{"compound": "ferroelectric barium aluminum oxide", "method": "r²SCAN", "formation energy [eV per atom]": -3.34, "experiment": "BaAl2O4 (hexagonal, P63): formation enthalpy -2324.2 kJ/mol, or -3.4412 eV/atom (298 K)"}
{"compound": "CaBe₃O₄", "space_group": "P6̄2c, no. 190", "method": "HSE06", "calculated band gap [eV]": 5.47}
{"compound": "CaPbCdF₆", "space_group": "P4/nmm, no. 129", "method": "r2SCAN+rVV10", "bulk modulus [GPa]": 95}
{"compound": "LiSr₂Zn₂GaN₄", "space_group": "C2/m, no. 12", "method": "HSE06", "calculated least direct gap [eV]": 1.92, "calculated band gap with spin-orbit coupling [eV]": 1.92}
{"compound": "TlO(OH)", "space_group": "Pmn2₁, no. 31", "method": "r2SCAN+rVV10", "bulk modulus [GPa]": 111}
{"compound": "IrSi₂", "space_group": "P3̄m1, no. 164", "method": "r²SCAN", "calculated band gap [eV]": 0.00}
{"compound": "Zn₂AlSiPSe₄", "space_group": "C222₁, no. 20", "system": "(150) slab", "method": "r²SCAN", "surface energy [J/m²]": 0.58}
{"compound": "MgZnBeTe₃", "space_group": "Cc, no. 9", "method": "r2SCAN+rVV10", "bulk modulus [GPa]": 49}
{"compound": "D022 WNi₃", "method": "r²SCAN", "bulk modulus [GPa]": 274}
{"compound": "FeAsO₃", "space_group": "C2/m, no. 12", "method": "r2SCANh", "calculated least direct gap [eV]": 3.39, "density [g/cm³]": 3.34, "energy above competing phases [meV/atom]": 69}
{"compound": "Ti₃Ta₁₃Hg₄", "space_group": "Pmm2, no. 25", "method": "PBEsol", "magnetic moment [μB per atom]": 0.00}
{"compound": "BaTbCuTeS₂", "space_group": "Pnma, no. 62", "method": "r²SCAN", "formation energy [eV per atom]": -1.80}